Calculated properties

Task: estimate the PBEsol+DMFT result for Ti4MnSe8 (I-4m2, no. 119).
Answer: largest lasting moment of a d shell in the paramagnet 4.304 μB and largest instantaneous moment of a d shell 4.369 μB

Q: What does r²SCAN give for a neutral In-on-Cu antisite in Y3Cu2In3 (P31m) (24-atom cell)?
A: The mean outward shift of the defect site's first shell of neighbours is 0.104 Å and the largest shift of a host atom is 0.144 Å.

Q: What does N12 give for indium on the tin site in ZnSnAsSb (I2_12_12_1, no. 24) (substituted fraction x = 1/8)?
A: The substitution energy is 0.19 eV.

Q: What does HISS give for ScPdP (001) (Pnma, no. 62) (film 11.2 angstroms in thickness) (remark: doubtful: it includes the strain energy of another functional's geometry)?
A: The surface energy is 1.94 J/m2.

Task: estimate the r²SCAN result for Hf3FeRh2 (110) (P4/mmm, no. 123) (film 8.8 angstroms in thickness) (remark: doubtful).
Answer: work function 4.14 eV

Q: What does r²SCAN give for tin on the gallium site (site 3 of 7) in Ga7P5Sb2 (Cm, no. 8) (substituted fraction x = 1/21)?
A: The lattice constant a is 6.968 Å, the lattice constant b is 4.024 Å, the lattice constant c is 23.03 Å, the mean distance from the doped site to its 4 nearest neighbours is 2.663 Å and the change in volume per atom is 1.734 %.

Task: estimate the AM05 result for arsenic on the bismuth site in InBi (P4/nmm, no. 129) (substituted fraction x = 1/16).
Answer: density of states within about 0.4 eV of the Fermi level 0.353 states/eV per atom

Task: estimate the SevenNet-l3i5+D3(BJ) (machine-learned potential) result for Nb2CSTe (P3m1, no. 156).
Answer: shear modulus (Hill average) 16.67 GPa, Young's modulus (Hill average) 45.59 GPa, elastic constant C11 161.0 GPa, elastic constant C12 70.52 GPa, elastic constant C13 24.17 GPa and elastic constant C33 53.31 GPa

Task: estimate the r²SCAN result for the (100) surface of MgTaGe (P4/nmm) (11.9 Å film).
Answer: work function 4.25 eV

Q: What does BEEF-vdW give for Sc5RuPd4 (110) (P4/mmm, no. 123) (film 9.1 angstroms in thickness)?
A: The work function is 3.90 eV.

Q: What does sX-LDA give for the (100) surface of Mg6RhAg (I4/mmm) (6.8 Å film) (remark: doubtful: it includes the strain energy of another functional's geometry)?
A: The surface energy is 0.96 J/m2.

Task: estimate the r²SCAN+rVV10 result for antimony on the tellurium site (site 4 of 5) in Hf2Pt2Se3Te5 (Cm, no. 8) (20% Sb doping).
Answer: lattice constant a 24.63 Å, lattice constant b 3.853 Å, lattice constant c 6.740 Å, mean distance from the doped site to its 3 nearest neighbours 2.920 Å and change in volume per atom -3.302 %